First-principles data

- WAlSe<sub>2</sub>S<sub>2</sub> (Cmmm): HSE06 (remark: doubtful: the cell and its end members may not have kept one structure) enthalpy of mixing ΔH<sub>mix</sub> from the Cmmm end members WAlS<sub>4</sub> and WAlSe<sub>4</sub> -24.20 meV atom⁻¹
- WAlSeS3 (Amm2): PBEsol (remark: doubtful: the cell and its end members may not have kept one structure) enthalpy of mixing ΔH<sub>mix</sub> from the Cmmm end members WAlS<sub>4</sub> and WAlSe<sub>4</sub> 9.034 meV atom⁻¹